DFT results

PBEsol run on Tl₂LaAcTeSe₃ (Pm, #6) (remark: doubtful) finished: electron effective mass = 1.22 m0